[DFT (PBEsol)] Co-substituted Σ5 (210)[001] STGB (Al site) of CsCl-type NiAl, 5.45 solute atoms per nm²: cobalt solute magnetic moment = 1.34 Bohr magnetons